- ZnPbSeTe (space group P3m1, #156): HSE06 calculated band gap 1.20 eV
- LiF (space group Fm-3m), +1% uniaxial strain along [001]: HSE06@PBE calculated band gap 10.97 eV [experiment: unstrained LiF (Fm-3m): band gap 13.6 eV (direct, at zone centre)]